Simulation summary

the aqueous equilibrium C4H6O5 ⇌ C4H5O5⁻ + H⁺, ligand, in any protonation state: L-malate by r²SCAN-D4/SMD//B3LYP-D4 with no outer waters and a literature proton hydration energy (remark: the same calculation in ωB97M-V/SMD missed its lab check; the method's mean absolute error on like measurements is 3.4 log units) -> pKa at 25 °C 4.4
acid ionization of [Fe(C3H4N2)2(H2O)4]³⁺ in water to H⁺ and the conjugate base [Fe(C3H4N2)2(OH)(H2O)3]²⁺, ligand, in any protonation state: imidazole by LC-ωPBE-D3(BJ)/SMD//B3LYP-D4 with no outer waters and a literature proton hydration energy (remark: the same calculation in ωB97M-V/SMD missed its lab check; the method's mean absolute error on like measurements is 4.1 log units) -> pKa at 25 °C -2.8
the aqueous equilibrium [Pt(C2H7NO)(H2O)2]²⁺ ⇌ [Pt(C2H6NO)(H2O)2]⁺ + H⁺, ligand, in any protonation state: ethanolamine by ωB97M-V/SMD//B3LYP-D4 with 12 explicit outer waters (remark: this method missed its lab check; the method's mean absolute error on like measurements is 1.6 log units) -> pKa at 25 °C 2.5, standard Gibbs energy of reaction at 25 °C 14.1 kJ/mol
dissociation of [TaO(C6H4O2)(OH)2(H2O)]⁻ into [TaO(C6H4O2)(OH)3]²⁻ and H⁺ in water, ligand, in any protonation state: catecholate by ωB97M-V/SMD//B3LYP-D4 with 12 explicit outer waters (remark: this method missed its lab check; the method's mean absolute error on like measurements is 1.6 log units) -> pKa at 25 °C 7.0, standard Gibbs energy of reaction at 25 °C 40.2 kJ/mol
reaction [La(HO2)2(H2O)5]⁺ ⇌ [La(HO2)2(OH)(H2O)3] + H2O + H⁺ in aqueous solution, ligand, in any protonation state: peroxide by PBE0-D3(BJ)/SMD//B3LYP-D4 with no outer waters and a literature proton hydration energy (remark: the same calculation in ωB97M-V/SMD missed its lab check; the method's mean absolute error on like measurements is 4.1 log units) -> pKa at 25 °C 13.9
the aqueous equilibrium [Sn(C2H3O2)(H2O)3]⁺ ⇌ [Sn(C2H3O2)(OH)(H2O)2] + H⁺, ligand, in any protonation state: acetate by r²SCAN-D4/SMD//B3LYP-D4 with 12 explicit outer waters (remark: the same calculation in ωB97M-V/SMD missed its lab check; the method's mean absolute error on like measurements is 2.6 log units) -> pKa at 25 °C 1.7
the aqueous equilibrium [Mg(SO4)(H2O)5] ⇌ [Mg(SO4)(OH)(H2O)4]⁻ + H⁺, ligand, in any protonation state: sulfate by PBE0-D3(BJ)/SMD//B3LYP-D4 with no outer waters and a literature proton hydration energy (remark: the same calculation in ωB97M-V/SMD missed its lab check; the method's mean absolute error on like measurements is 4.1 log units) -> pKa at 25 °C 16.0
acid dissociation [Te(HO2)(OH)3] ⇌ [TeO(HO2)(OH)2]⁻ + H⁺ in water, ligand, in any protonation state: peroxide by r²SCAN-D4/SMD//B3LYP-D4 with no outer waters and a literature proton hydration energy (remark: the same calculation in ωB97M-V/SMD missed its lab check; the method's mean absolute error on like measurements is 4.0 log units) -> pKa at 25 °C 7.1
the aqueous equilibrium [Bi(C2H7O7P2)(H2O)7]²⁺ ⇌ [Bi(C2H6O7P2)(H2O)6]⁺ + H2O + H⁺, ligand, in any protonation state: 1-hydroxyethane-1,1-diphosphonate by ωB97M-V/SMD//B3LYP-D4 with 12 explicit outer waters (remark: this method missed its lab check; the method's mean absolute error on like measurements is 1.6 log units) -> pKa at 25 °C -3.3, standard Gibbs energy of reaction at 25 °C -19.0 kJ/mol
H⁺ release in aqueous medium ([As(C2H4NO2)(OH)2] + H2O ⇄ [As(C2H4NO2)(OH)3]⁻ + H⁺), ligand, in any protonation state: glycinate by ωB97M-V/SMD//B3LYP-D4 with no outer waters and a literature proton hydration energy (remark: this method missed its lab check; the method's mean absolute error on like measurements is 4.1 log units) -> pKa at 25 °C 7.6, standard Gibbs energy of reaction at 25 °C 43.1 kJ/mol
the aqueous equilibrium [Mg(C5H7O2)(H2O)4]⁺ ⇌ [Mg(C5H7O2)(OH)(H2O)3] + H⁺, ligand, in any protonation state: acetylacetonate by ωB97M-V/C-PCM//B3LYP-D4 with no outer waters and a literature proton hydration energy (remark: the same calculation in ωB97M-V/SMD missed its lab check) -> pKa at 25 °C 13.6
the aqueous equilibrium [Sn(C6H5N3)(H2O)3]²⁺ ⇌ [Sn(C6H5N3)(OH)(H2O)2]⁺ + H⁺, ligand, in any protonation state: benzotriazole by r²SCAN-D4/SMD//B3LYP-D4 with 12 explicit outer waters (remark: the same calculation in ωB97M-V/SMD missed its lab check; the method's mean absolute error on like measurements is 2.6 log units) -> pKa at 25 °C 2.4
acid dissociation [Au(HSO4)(H2O)] ⇌ [Au(SO4)(H2O)]⁻ + H⁺ in water, ligand, in any protonation state: sulfate by ωB97M-V/SMD//B3LYP-D4 with 12 explicit outer waters plus a DLPNO-CCSD(T) correction found without them (remark: the same calculation in ωB97M-V/SMD missed its lab check; the method's mean absolute error on like measurements is 1.9 log units; a species often fell apart among outer waters) -> pKa at 25 °C -3.6
acid dissociation [Ru(CH2N5)(H2O)5]⁺ ⇌ [Ru(CH2N5)(OH)(H2O)4] + H⁺ in water, ligand, in any protonation state: 5-aminotetrazolate by r²SCAN-D4/SMD//B3LYP-D4 with 12 explicit outer waters (remark: the same calculation in ωB97M-V/SMD missed its lab check; the method's mean absolute error on like measurements is 2.6 log units) -> pKa at 25 °C 5.0
aqueous equilibrium [Ca(C2H4NO2)(H2O)5]⁺ + H2O ⇌ [Ca(C2H4NO2)(OH)(H2O)5] + H⁺, ligand, in any protonation state: glycinate by ωB97M-V/C-PCM//B3LYP-D4 with no outer waters and a literature proton hydration energy (remark: the same calculation in ωB97M-V/SMD missed its lab check) -> pKa at 25 °C 15.8
acid ionization of [TeF(OH)3(H2O)] to [TeOF(OH)2]⁻ and H⁺ with loss of H2O in aqueous solution by ωB97M-V/SMD//B3LYP-D4 with 12 explicit outer waters plus a DLPNO-CCSD(T) correction found without them (remark: the same calculation in ωB97M-V/SMD missed its lab check; the method's mean absolute error on like measurements is 1.9 log units; a species may have a lower form) -> pKa at 25 °C 2.2
acid dissociation [Ta(H3SiO4)2(OH)3(H2O)] ⇌ [Ta(H3SiO4)2(OH)4]⁻ + H⁺ in water, ligand, in any protonation state: silicate by PBE0-D3(BJ)/SMD//B3LYP-D4 with no outer waters and a literature proton hydration energy (remark: the same calculation in ωB97M-V/SMD missed its lab check; the method's mean absolute error on like measurements is 4.1 log units) -> pKa at 25 °C 4.1
deprotonation of [RhCl(H2O)5]²⁺ in water to give [RhCl(OH)(H2O)4]⁺ and H⁺ by ωB97M-V/SMD//B3LYP-D4 with 12 explicit outer waters (remark: this method missed its lab check; the method's mean absolute error on like measurements is 1.6 log units) -> pKa at 25 °C 1.2, standard Gibbs energy of reaction at 25 °C 7.1 kJ/mol
acid dissociation [Au(NO3)(H2O)] ⇌ [Au(NO3)(OH)]⁻ + H⁺ in water, ligand, in any protonation state: nitrate by ωB97M-V/C-PCM//B3LYP-D4 with no outer waters and a literature proton hydration energy (remark: the same calculation in ωB97M-V/SMD missed its lab check) -> pKa at 25 °C 2.3
reaction [Cd(C6H5O2)(H2O)4]⁺ ⇌ [Cd(C6H4O2)(H2O)3] + H2O + H⁺ in aqueous solution, ligand, in any protonation state: catecholate by r²SCAN-D4/SMD//B3LYP-D4 with no outer waters and a literature proton hydration energy (remark: the same calculation in ωB97M-V/SMD missed its lab check; the method's mean absolute error on like measurements is 4.0 log units) -> pKa at 25 °C 8.0
dissociation of [Cu(C2H8N2)(H2O)3]²⁺ into [Cu(C2H8N2)(OH)(H2O)]⁺, H2O and H⁺ in water, ligand, in any protonation state: ethylenediamine by r²SCAN-D4/SMD//B3LYP-D4 with 12 explicit outer waters (remark: the same calculation in ωB97M-V/SMD missed its lab check; the method's mean absolute error on like measurements is 2.6 log units) -> pKa at 25 °C 4.2
dissociation of [In(C2HO4)(H2O)5]²⁺ into [In(C2O4)(H2O)4]⁺, H2O and H⁺ in water, ligand, in any protonation state: oxalate by PBE0-D3(BJ)/SMD//B3LYP-D4 with 12 explicit outer waters (remark: the same calculation in ωB97M-V/SMD missed its lab check; the method's mean absolute error on like measurements is 2.2 log units) -> pKa at 25 °C -6.2
acid dissociation [Ba(H3SiO4)(H2O)8]⁺ ⇌ [Ba(H2SiO4)(H2O)8] + H⁺ in water, ligand, in any protonation state: silicate by LC-ωPBE-D3(BJ)/SMD//B3LYP-D4 with no outer waters and a literature proton hydration energy (remark: the same calculation in ωB97M-V/SMD missed its lab check; the method's mean absolute error on like measurements is 4.1 log units) -> pKa at 25 °C 17.9
dissociation of [TeO(H3SiO4)(OH)4]⁻ into [TeO2(H3SiO4)(OH)3]²⁻ and H⁺ in water, ligand, in any protonation state: silicate by LC-ωPBE-D3(BJ)/SMD//B3LYP-D4 with no outer waters and a literature proton hydration energy (remark: the same calculation in ωB97M-V/SMD missed its lab check; the method's mean absolute error on like measurements is 4.1 log units) -> pKa at 25 °C 16.5